Simulation summary

Calculations on Ba₂Cu₄Sb₃As (P4̄m2) with r2SCAN yield a g(EF) of 0.34 per eV per atom.

With r2SCAN, we obtain for WCoP (Pnma) a g(EF) of 0.37 per eV per atom.

With r2SCAN, we obtain for Pu2Ni2Sn (P4/mbm) a g(EF) of 1.31 per eV per atom.

Calculations on Ti₃TaGa₂N₂ (P3m1) with r2SCAN yield a g(EF) of 0.45 per eV per atom.